Calculations on BaSn2P2 (R-3m) with r2SCAN+rVV10 yield a real permittivity ε′ at 633 nm of 18 and an imaginary part of the dielectric function at 633 nm of 15.
Calculations on Sc3Ag3Sb4 (I-43d) with r²SCAN yield an avg. Bader vol. (Sc) of 13.0 Å³, an avg. Bader vol. (Ag) of 22.0 Å³ and an avg. Bader vol. (Sb) of 30.1 Å³.